DFT results

Zn₂Mg₂S₃Te (P3m1) by r2SCAN0 → volume 23.3 Å³ per atom
B₂NP (I4̄2d), -1% uniaxial strain along [100] by r2SCAN → volume 8.5 Å³ per atom